First-principles data

## gaseous dmap, name: 1-dimethylamino-2-propoxyl radical
ωB97M-V//ωB97X-D3(BJ) results
remark: not checked against measurements
ionization energy (adiabatic, cation rearranged): 4.30 eV

## gaseous VEt2(OH), name: diethyl(hydroxo)vanadium
ωB97M-V//ωB97X-D3(BJ) results
remark: not checked against measurements
ionization energy (adiabatic, cation rearranged): 6.59 eV

## gaseous VCl3(NHtBu), name: (tert-butylamido)trichlorovanadium
r2SCAN-D4//ωB97X-D3(BJ) results
remark: not checked against measurements; the double hybrid and the other functionals disagree; the ion is at best metastable
AIE: 7.90 eV

## gaseous Se(NEtMe)2, name: bis(ethylmethylamido)selenium
PBE0-D3(BJ)//ωB97X-D3(BJ) results
remark: not checked against measurements; the ion is at best metastable
AIE: 6.94 eV